With DD-RSH-CAM, we obtain for the W_Ge defect in orthorhombic germanium selenide (remark: this charge state isn't settled) a minimum W–Se interatomic distance in charge state +1 of 2.54 Å, a Δr(W) from the lattice site, q = +1 of 0.85 Å, a minimum W–Se interatomic distance in charge state 0 of 2.55 Å, a Δr(W) from the lattice site, q = 0 of 0.93 Å, a minimum W–Se interatomic distance in charge state -1 of 2.53 Å and a Δr(W) from the lattice site, q = -1 of 0.95 Å.